Simulation summary

| compound | theory | shortest W-W distance [Å] |
|---|---|---|
| the Σ57 (445)[1-10] symmetric tilt grain boundary in bcc W | r²SCAN | 2.42 |